r2SCAN+rVV10 on r2SCAN geometries gives cleavage through a sheet of Al on Cu sites in the (111) plane of Cu (space group Fm-3m) (18.09 Al per nm² or 1 per primitive cell of the plane, neutral cell, cut between atomic planes 2.06 Å apart) (remark: the same calculation in r2SCAN missed its lab check) an E_seg per Al atom (bulk → relaxed cleavage surface, negative values weaken cohesion) of -0.25 eV and a relative change in relaxed W_sep vs. the pure crystal of -19.3 %.